First-principles data

Task: estimate the HSE06@PBE result for cubic SrZrO3 (Pm-3m).
Answer: calculated band gap 5.18 eV

Task: estimate the r2SCAN0 result for Sn$_{3}$CdO$_{4}$ (#8).
Answer: calculated band gap 2.23 eV

Q: What does DFT (PBE) give for PdNi$_{3}$Ge$_{2}$Si$_{2}$ (#6) (at a pressure of 7.5 GPa)?
A: The calculated band gap is 0.00 eV.

Q: What does DFT (PBE) give for zinc-blende GaAs (F-43m)?
A: The calculated band gap is 0.16 eV.
When it is measured, the band gap is 1.43 eV (zincblende).